{"formula": "hexagonal PdTe", "case": "(11-20) surface plane, slab thickness = 6.2 Å", "xc": "vdW-DF3-opt1", "remark": "doubtful", "density of states within about 0.2 eV of the Fermi level [states/eV per atom]": 0.483}
{"formula": "TiPt3", "case": "(100)-oriented film, thickness: approx. 8 Å", "xc": "LDA", "density of states within about 0.2 eV of the Fermi level [states/eV per atom]": 0.858}
{"formula": "Mg2Au3Bi", "sg": "P4/mmm", "xc": "MS1", "density of states within about 0.2 eV of the Fermi level [states/eV per atom]": 0.349}
{"formula": "2H-VS2", "case": "free-standing 2D crystal, 2-layer", "xc": "LDA", "density of states within about 0.2 eV of the Fermi level [states/eV per atom]": 0.982, "largest spin moment on one atom [μB]": 0.000}
{"formula": "RuPtP", "case": "(110)-oriented film, around 8 angstroms thick, outermost platinum swapped out for iridium", "xc": "HISS+SOC", "density of states within about 0.2 eV of the Fermi level [states/eV per atom]": 0.367}
{"formula": "Nb2WMo6", "sg": "C2/m", "case": "(1 1 0) surface plane, slab thickness = 8.4 Å", "xc": "r2SCAN+SOC", "density of states within about 0.2 eV of the Fermi level [states/eV per atom]": 0.829}
{"formula": "Ta2RuPt", "sg": "C2/m", "case": "(0 0 1) surface plane, slab thickness = 9.7 Å", "xc": "HSE", "density of states within about 0.2 eV of the Fermi level [states/eV per atom]": 0.516}
{"formula": "CaAg3In", "sg": "I4mm", "case": "(1 0 0) surface plane, slab thickness = 8.2 Å", "xc": "HSE", "remark": "doubtful", "density of states within about 0.2 eV of the Fermi level [states/eV per atom]": 0.431}
{"formula": "InSnSb", "sg": "R3m", "xc": "HSE", "density of states within about 0.2 eV of the Fermi level [states/eV per atom]": 0.379}
{"formula": "NiNbO4", "sg": "C2/m", "case": "(0 0 1) surface plane, slab thickness = 12.2 Å", "xc": "HSE03", "density of states within about 0.2 eV of the Fermi level [states/eV per atom]": 0.061, "spin polarisation near the Fermi level [%]": 100, "largest spin moment on one atom [μB]": 1.335}
{"formula": "BaInP", "sg": "Pnma", "case": "(1 0 0) surface plane, slab thickness = 7.6 Å", "xc": "r²SCAN", "remark": "doubtful", "density of states within about 0.2 eV of the Fermi level [states/eV per atom]": 0.306}
{"formula": "TiTa2Te4", "sg": "C2/m", "case": "(1 1 0) surface plane, slab thickness = 3.5 Å", "xc": "PBEsol+SOC", "density of states within about 0.2 eV of the Fermi level [states/eV per atom]": 1.145, "largest spin moment on one atom [μB]": 1.368, "largest orbital moment on one atom, in size [μB]": 0.124}
{"formula": "MnFe2Ni3", "sg": "Amm2", "case": "(0 1 0) surface plane, slab thickness = 6.9 Å", "xc": "BEEF-vdW", "density of states within about 0.2 eV of the Fermi level [states/eV per atom]": 1.106, "spin polarisation near the Fermi level [%]": -48.01, "largest spin moment on one atom [μB]": 3.703}
{"formula": "CoAg2Cu3", "sg": "P-3m1", "xc": "LDA", "density of states within about 0.2 eV of the Fermi level [states/eV per atom]": 0.577, "spin polarisation near the Fermi level [%]": -45.89, "largest spin moment on one atom [μB]": 1.504}
{"formula": "Zr5RhZn4", "sg": "P4/mmm", "xc": "HISS", "density of states within about 0.2 eV of the Fermi level [states/eV per atom]": 0.361}
{"formula": "Pd2AuSn4", "sg": "R-3m", "xc": "GGA-PBEsol", "density of states within about 0.2 eV of the Fermi level [states/eV per atom]": 0.342}
{"formula": "CaSc4Pd5", "sg": "P4/mmm", "case": "(1 1 0) surface plane, slab thickness = 9.4 Å", "xc": "vdW-DF3-opt2", "density of states within about 0.2 eV of the Fermi level [states/eV per atom]": 0.644}
{"formula": "rock-salt YSe", "sg": "Fm-3m", "case": "(001) surface, 5.7 Å film", "xc": "WC", "density of states within about 0.2 eV of the Fermi level [states/eV per atom]": 0.413}
{"formula": "VGaO3", "sg": "Cmcm", "case": "(0 1 0) surface plane, slab thickness = 18.1 Å", "xc": "optB88-vdW", "remark": "not the ground state", "density of states within about 0.2 eV of the Fermi level [states/eV per atom]": 0.374, "spin polarisation near the Fermi level [%]": 100, "largest spin moment on one atom [μB]": 1.893}
{"formula": "V4SnC2Se", "sg": "P-6m2", "case": "(11-20) surface, 6.2 Å film", "xc": "r²SCAN", "density of states within about 0.2 eV of the Fermi level [states/eV per atom]": 0.674}
{"formula": "Y2Sc3", "sg": "I4/mmm", "xc": "GGA-PBEsol", "density of states within about 0.2 eV of the Fermi level [states/eV per atom]": 1.775, "shear modulus (Hill average) [GPa]": 22.99, "Young's modulus (Hill average) [GPa]": 59.52, "elastic constant C11 [GPa]": 85.52, "elastic constant C12 [GPa]": 17.98, "elastic constant C13 [GPa]": 40.98}
{"formula": "Mg3Ag2Ga4Al2", "sg": "P-3m1", "case": "(0001) surface, 12.2 Å film", "xc": "vdW-DF-cx", "density of states within about 0.2 eV of the Fermi level [states/eV per atom]": 0.322}
{"formula": "PtCu3", "sg": "I4/mmm", "case": "(100) surface, 5.6 Å film", "xc": "rev-vdW-DF2", "density of states within about 0.2 eV of the Fermi level [states/eV per atom]": 0.372}
{"formula": "ZrNiGe", "sg": "P63mc", "case": "(10-10) surface plane, slab thickness = 10.6 Å", "xc": "MGGAC", "density of states within about 0.2 eV of the Fermi level [states/eV per atom]": 0.594}